First-principles data

formula; symmetry; functional; density of states within about 0.4 eV of the Fermi level [states/eV per atom]
Ta2PtNiSi2; P2_1/m; DFT-PBE; 0.451